Crystal  Symmetry  Case  Method  Effective volume of one added helium atom [Å^3]
ZrAs2O7  P21  He interstitial  r2SCAN  1.3
anatase-type ZrO2  I41/amd  He interstitial  r2SCAN  1.1